Ti2TaCu3 in Pmmm was studied in DFT (r2SCAN) (remark: doubtful), where its orientationally averaged unscreened plasma frequency equals 5.867 eV.
Within DFT (r2SCAN), monoclinic Mo5W in C2/m, no. 12 is found to have an orientationally averaged unscreened plasma frequency of 8.147 eV and an orientationally averaged ρλ figure of merit of 6.832 10⁻¹⁶ Ω m².
trigonal AsGa2N2Sb in P3m1, no. 156 (lattice parameters set to Ga2AlN2As values) was studied in DFT (r2SCAN) (remark: doubtful), where its orientationally averaged unscreened plasma frequency equals 3.526 eV, its Drude ħω_p (ab-plane component) equals 3.851 eV and its ρλ along the c-axis equals 28.36 10⁻¹⁶ Ω m².
Ta2C in R-3m was studied in DFT (r2SCAN) (remark: doubtful), where its orientationally averaged unscreened plasma frequency equals 4.418 eV, its unscreened plasma frequency along c equals 4.589 eV and its ρλ along the c-axis equals 10.07 10⁻¹⁶ Ω m².
Within DFT (r2SCAN), tetragonal InZn5 in P4/mmm, no. 123 (remark: doubtful) is found to have an orientationally averaged unscreened plasma frequency of 10.13 eV, a Drude ħω_p (ab-plane component) of 10.47 eV, an unscreened plasma frequency along c of 9.421 eV, an orientationally averaged ρλ figure of merit of 7.753 10⁻¹⁶ Ω m², a product of resistivity and electron mean free path in the ab plane of 7.447 10⁻¹⁶ Ω m² and a ρλ along the c-axis of 8.446 10⁻¹⁶ Ω m².
Within DFT (r2SCAN), tetragonal InIr2Ti in I4/mmm, no. 139 (remark: doubtful) is found to have an orientationally averaged unscreened plasma frequency of 5.005 eV, a Drude ħω_p (ab-plane component) of 2.300 eV, an orientationally averaged ρλ figure of merit of 15.01 10⁻¹⁶ Ω m² and a product of resistivity and electron mean free path in the ab plane of 65.14 10⁻¹⁶ Ω m².
Within DFT (r2SCAN), cubic IrTa2W in Fm-3m, no. 225 is found to have an orientationally averaged unscreened plasma frequency of 5.353 eV and an orientationally averaged ρλ figure of merit of 9.741 10⁻¹⁶ Ω m².
Within DFT (r2SCAN), hexagonal Mg2Sn in P63/mmc, no. 194 (lattice parameters set to Mg2Ga values) is found to have an orientationally averaged unscreened plasma frequency of 8.144 eV, a Drude ħω_p (ab-plane component) of 8.746 eV, an unscreened plasma frequency along c of 6.780 eV, an orientationally averaged ρλ figure of merit of 10.10 10⁻¹⁶ Ω m², a product of resistivity and electron mean free path in the ab plane of 9.351 10⁻¹⁶ Ω m² and a ρλ along the c-axis of 12.03 10⁻¹⁶ Ω m².